DFT results

[PBEsol ΔSCF on r²SCAN+rVV10 geometries] clean Ru(0001), surface Ru atom (bonded to H and 9 Ru, and to S of the adsorbate; 0.1 Å above the adsorbate-free surface's top heavy atom) beside the adsorbed product of the step EtSH → SEt* + H* (EtSH dissociates at a bond to H), coverage 0.99 per nm² (remark: its lab check passed, but had no case like this; the product may have lower forms): core-level Ru 3d5/2 binding energy (from the Fermi level, calibrated to one measured line) = 279.78 eV, core-level Ru 3d5/2 binding-energy shift (relative to the substrate's own line) = -0.21 eV
[RPBE ΔSCF on r²SCAN+rVV10 geometries] pristine RuAl(110), surface Ru atom (bonded to 6 Al and 4 Ru, and to I of the adsorbate; level with the adsorbate-free surface's top heavy atom; one of 4 alike) beside intact adsorbed TiI4, coverage 1.00 per nm² (remark: its lab check passed, but had no case like this; partly dissociated, with a bond stretched by over 18%; its calibration, in a metal, may not carry over; at best metastable, as a reacted form is lower): core-level Ru 3d5/2 binding energy (from the Fermi level, calibrated to one measured line) = 278.73 eV